DFT results

With r²SCAN, we obtain for Rb2Ag2F7 (space group P-1) an electron density of states mass of 11 m_e, an effective density of conduction states at 300 K of 9.7e+20 per cm³, a distance to the next conduction band of its spin of 0.08 eV, a hole density of states mass of 17 m_e, an effective density of valence states at 300 K of 1.8e+21 per cm³ and a distance to the next valence band of its spin of 1.16 eV.